tetragonal Fe4Ni5 in I4/mmm
functional: EAM (force field)
lowest zone-center optical phonon frequency (negative if imaginary): 210.8 cm⁻¹